With transition-state theory on RPBE with r2SCAN+rVV10's prefactor, we obtain for an individual Pb atom on the (111) surface of Ir (remark: the same calculation in r2SCAN+rVV10 missed its lab check on barriers; only a scale, as the barrier is under 3 kT) a rate per path of hopping in the easiest direction (25 °C) of 5.3e+10 s⁻¹, a rate per path of hopping in the easiest direction (100 °C) of 9.3e+10 s⁻¹, a rate per path of hopping in the easiest direction (250 °C) of 1.8e+11 s⁻¹ and a rate per path of hopping in the easiest direction (400 °C) of 2.5e+11 s⁻¹. Calculations on a single adsorbed tungsten atom on (110)-oriented tantalum strained 3% in biaxial tension with transition-state theory on r2SCAN+rVV10 (remark: not checked against measurements; the program warned about an electronic state) yield a rate per path of hopping in the easiest direction (25 °C) of 0.00035 s⁻¹, a rate per path of hopping in the easiest direction (100 °C) of 0.54 s⁻¹, a rate per path of hopping in the easiest direction (250 °C) of 2300 s⁻¹ and a rate per path of hopping in the easiest direction (400 °C) of 240000 s⁻¹. With transition-state theory on r2SCAN+rVV10, we obtain for an individual Ni atom on the (100) surface of Nb (remark: this method missed its lab check on barriers; the program warned about an electronic state) a rate per path of hopping in the easiest direction (25 °C) of 0.00012 s⁻¹, a rate per path of hopping in the easiest direction (100 °C) of 0.22 s⁻¹, a rate per path of hopping in the easiest direction (250 °C) of 1200 s⁻¹ and a rate per path of hopping in the easiest direction (400 °C) of 140000 s⁻¹. With transition-state theory on RPBE with r2SCAN+rVV10's prefactor, we obtain for an individual Mn atom on the (0001) surface of Re (remark: the same calculation in r2SCAN+rVV10 missed its lab check on barriers) a rate per path of hopping in the easiest direction (25 °C) of 5e+10 s⁻¹.